a regular Si-Si bond with added 2 F near the interface of SiO2 on relaxed Si0.25Ge0.75(001) (d_int = 0.7 Å (in Si0.25Ge0.75, from interface #2)) was studied in DFT-HSE06 (remark: one site in one model; shallow levels aren't counted), where its stable charge state across the Si0.25Ge0.75 band gap equals 0.00 e.